Calculated properties

At the HSE06 hybrid DFT level, a (001)-oriented film of HfIn2O5 (about 11 Å thick (on the ordered crystal's own axes), with Ga for the outermost In) shows an EA of 4.07 eV.
At the HSE12s level, the (010) anticotunnite dilithium oxide surface (6.2 Å film) shows an EA of 1.00 eV.
At the HSE06 hybrid DFT level, the (11-20) surface of BeZn3S2Se2 (R3m) (9.5 Å film) shows an EA of 3.11 eV.
According to HSE12, the (100) monoclinic silver antimony disulfide surface (P2/c, #13) (9.8 Å film) has an EA of 3.76 eV.